crystal & space group & case & theory & mean distance from Ga to its 10 nearest neighbours [Å] & mean distance from Ge to its 10 nearest neighbours [Å] \\
\hline
GaIr₂Ge & P2₁/c, monoclinic & 2/2 superlattice & r2SCAN meta-GGA & 2.706 & 2.699 \\